Q: What does r2SCAN meta-GGA give for a Zr_Sn center in rutile stannic oxide (neutral)?
A: The displacement of Zr from the lattice site is 0.00 Å.

Task: estimate the r²SCAN+rVV10 result for bis(ethylbenzene)molybdenum adsorbed on a full inhibitor layer of trimethoxy(propyl)silane (bound by Si(nPr)(OMe)3 + H* → SiC5H13O2* + CH4O; 2.8 per nm²), less one molecule per cell, on amorphous SiO2 with 4.1 OH/nm² (1.45 nm² cell) (remark: not checked against measurements; one patch of a glass that a learned potential made; the slab has a lower form).
Answer: molecular adsorption energy (negative if bound) -0.91 eV